{"formula": "a-In-Zn-O (cation ratio In:Zn = 1:5)", "case": "O atom (neighbours Zn at 1.93 Å (which has 4 O), Zn at 1.93 Å (4 O), In at 2.01 Å (4 O); 2.78 Å from the defect) at an O vacancy holding one H (charge +1; as H on metal; the missing O was bonded to 3 In; nearest metals In at 2.1 Å, In at 2.2 Å, In at 2.9 Å, In at 3.5 Å and Zn at 3.6 Å)", "xc": "DFT (r2SCAN)", "remark": "such values missed their lab check; a learned potential made the glass", "¹⁷O quadrupole coupling C_Q (eQV_zz/h) [MHz]": 5.03, "quadrupole asymmetry parameter η": 0.32}
{"formula": "amorphous In-Ga-Zn oxide (In:Ga:Zn = 2:1:2)", "case": "O atom (bonded to 1 In, 1 Ga and 2 Zn; to 1 In, 1 Ga and 1 Zn without the defect; 3.69 Å from the defect) at interstitial H (charge -1; as a hydroxyl; nearest metals Ga at 2.3 Å, In at 2.4 Å, In at 2.6 Å, Zn at 2.7 Å and In at 2.9 Å)", "xc": "DFT (r2SCAN)", "remark": "such values missed their lab check; a learned potential made the glass; metals trap two of the electrons, and in HSE06 such forms are almost never as stable as charge +1", "¹⁷O quadrupole coupling C_Q (eQV_zz/h) [MHz]": 2.44, "quadrupole asymmetry parameter η": 0.34}
{"formula": "In-Ga-Zn oxide (amorphous, 4:2:3 metal atomic ratio)", "case": "O atom (bonded to 3 In; 3.09 Å from the defect) at interstitial H (charge -1; as H on metal; nearest metals In at 1.8 Å, Ga at 2.3 Å, Ga at 2.7 Å, Zn at 2.8 Å and Zn at 3.0 Å)", "xc": "HSE06 on r²SCAN geometries", "remark": "such values missed their lab check; a learned potential made the glass; usually not the lowest form at this charge", "¹⁷O quadrupole coupling C_Q (eQV_zz/h) [MHz]": 5.37}
{"formula": "In-Ga-Zn oxide (amorphous, 3:1:2 metal atomic ratio)", "case": "O atom (bonded to 3 In and 1 Zn at 2.08 to 2.32 Å), defect-free, melt-quenched sample 7", "xc": "LAK on r²SCAN geometries", "remark": "such values missed their lab check; a learned potential made the glass", "¹⁷O quadrupole coupling C_Q (eQV_zz/h) [MHz]": -3.02}
{"formula": "amorphous In-Zn oxide (In:Zn = 1:1)", "case": "O atom (bonded to 1 In and 3 Zn; 3.38 Å from the defect) at an O vacancy (charge +2; the missing O was bonded to 3 In; nearest metals In at 1.9 Å, In at 2.1 Å, In at 2.6 Å, Zn at 2.9 Å and Zn at 3.3 Å)", "xc": "HSE06 on r²SCAN geometries", "remark": "such values missed their lab check; a learned potential made the glass", "¹⁷O quadrupole coupling C_Q (eQV_zz/h) [MHz]": -2.29}
{"formula": "glassy InGaZnO4", "case": "O atom (bonded to 1 In, 1 Ga and 1 Zn; 2.57 Å from the defect) at an O vacancy holding two H (charge +2; as one H on metal and a hydroxyl; the missing O was bonded to 2 Ga and 1 Zn; nearest metals Ga at 1.8 Å, Ga at 1.9 Å, Zn at 2.5 Å, Zn at 3.9 Å and Ga at 3.9 Å)", "xc": "DFT (r2SCAN)", "remark": "such values missed their lab check; a learned potential made the glass", "¹⁷O quadrupole coupling C_Q (eQV_zz/h) [MHz]": 5.04, "quadrupole asymmetry parameter η": 0.30}
{"formula": "amorphous In-Ga-Zn oxide (In:Ga:Zn = 2:1:1)", "case": "O atom (bonded to 1 In, 1 Ga and 1 Zn; 3.78 Å from the defect) at interstitial H (charge +1; as a hydroxyl; nearest metals In at 2.4 Å, In at 2.5 Å, Ga at 2.6 Å, In at 2.8 Å and In at 3.0 Å)", "xc": "DFT (r2SCAN)", "remark": "such values missed their lab check; a learned potential made the glass", "¹⁷O quadrupole coupling C_Q (eQV_zz/h) [MHz]": 5.28, "quadrupole asymmetry parameter η": 0.16}
{"formula": "a-Ga-Zn-O (cation ratio Ga:Zn = 5:1)", "case": "O atom (bonded to 3 Ga; 3.77 Å from the defect) at interstitial H (charge -1; as H on metal; nearest metals Ga at 1.7 Å, Ga at 2.0 Å, Ga at 2.2 Å, Ga at 2.7 Å and Ga at 2.9 Å)", "xc": "HSE06 on r²SCAN geometries", "remark": "such values missed their lab check; a learned potential made the glass; usually not the lowest form at this charge", "¹⁷O quadrupole coupling C_Q (eQV_zz/h) [MHz]": 5.48}
{"formula": "amorphous Ga2O3", "case": "O atom (bonded to 4 Ga at 1.94 to 2.13 Å), defect-free, quenched sample 4", "xc": "LAK on r²SCAN geometries", "remark": "such values missed their lab check; a learned potential made the glass", "¹⁷O quadrupole coupling C_Q (eQV_zz/h) [MHz]": -2.98}
{"formula": "amorphous In-Ga-Zn oxide (In:Ga:Zn = 3:1:1)", "case": "O atom (bonded to 2 In and 1 Ga at 1.88 to 2.18 Å), defect-free, quenched sample 3", "xc": "DFT (r2SCAN)", "remark": "such values missed their lab check; a learned potential made the glass", "¹⁷O quadrupole coupling C_Q (eQV_zz/h) [MHz]": 3.82, "quadrupole asymmetry parameter η": 0.66}
{"formula": "In-Ga-Zn oxide (amorphous, 1:1:4 metal atomic ratio)", "case": "O atom (bonded to 1 Ga and 2 Zn; 3.13 Å from the defect) at interstitial H (charge -1; as H on metal; nearest metals Zn at 1.7 Å, Zn at 1.8 Å, Zn at 2.4 Å, Zn at 2.6 Å and Zn at 2.6 Å)", "xc": "HSE06 on r²SCAN geometries", "remark": "such values missed their lab check; a learned potential made the glass; usually not the lowest form at this charge", "¹⁷O quadrupole coupling C_Q (eQV_zz/h) [MHz]": 4.92}
{"formula": "a-In-Zn-O (cation ratio In:Zn = 5:1)", "case": "O atom (bonded to 3 In and 1 Zn; 2.57 Å from the defect) at an O vacancy holding two H (charge +2; as one H on metal and a hydroxyl; the missing O was bonded to 4 In and 1 Zn; nearest metals Zn at 2.0 Å, In at 2.3 Å, In at 2.6 Å, In at 2.7 Å and In at 2.8 Å)", "xc": "DFT (r2SCAN)", "remark": "such values missed their lab check; a learned potential made the glass", "¹⁷O quadrupole coupling C_Q (eQV_zz/h) [MHz]": 2.52, "quadrupole asymmetry parameter η": 0.72}
{"formula": "amorphous In-Ga oxide (In:Ga = 3:1)", "case": "O atom (bonded to 4 In at 2.12 to 2.34 Å), defect-free, quenched sample 1", "xc": "HSE06 on r²SCAN geometries", "remark": "such values missed their lab check; a learned potential made the glass", "¹⁷O quadrupole coupling C_Q (eQV_zz/h) [MHz]": 2.13}
{"formula": "In-Ga-Zn oxide (amorphous, 1:2:1 metal atomic ratio)", "case": "O atom (bonded to 1 In, 1 Ga and 1 Zn; 1.98 Å from the defect) at interstitial H (charge +1; as a hydroxyl; nearest metals Ga at 2.4 Å, Ga at 2.4 Å, Zn at 2.4 Å, Ga at 2.7 Å and Zn at 2.9 Å)", "xc": "DFT (r2SCAN)", "remark": "such values missed their lab check; a learned potential made the glass", "¹⁷O quadrupole coupling C_Q (eQV_zz/h) [MHz]": 4.22, "quadrupole asymmetry parameter η": 0.75}
{"formula": "In-Ga-Zn oxide (amorphous, 1:1:2 metal atomic ratio)", "case": "O atom (bonded to 1 In, 1 Ga and 1 Zn; 2.79 Å from the defect) at an O vacancy holding one H (charge +1; as H on metal; the missing O was bonded to 1 In and 2 Zn; nearest metals Zn at 1.8 Å, In at 2.0 Å, Zn at 2.8 Å, Zn at 2.9 Å and Zn at 3.0 Å)", "xc": "HSE06 on r²SCAN geometries", "remark": "such values missed their lab check; a learned potential made the glass", "¹⁷O quadrupole coupling C_Q (eQV_zz/h) [MHz]": 6.42}
{"formula": "In-Ga-Zn oxide (amorphous, 1:3:2 metal atomic ratio)", "case": "O atom (bonded to 2 Ga and 2 Zn; 3.88 Å from the defect) at interstitial H (charge -1; as a hydroxyl; nearest metals Ga at 2.4 Å, Zn at 2.6 Å, In at 2.9 Å, Zn at 3.0 Å and Zn at 3.0 Å)", "xc": "LAK on r²SCAN geometries", "remark": "such values missed their lab check; a learned potential made the glass; metals trap two of the electrons, and in HSE06 such forms are almost never as stable as charge +1; includes a lasting rearrangement of the glass", "¹⁷O quadrupole coupling C_Q (eQV_zz/h) [MHz]": 3.35}